First-principles data

MoCu3S4 (Ima2)
functional: hybrid DFT (HSE06)
remark: doubtful: it includes the strain energy of another functional's geometry
formation energy: -0.27 eV/atom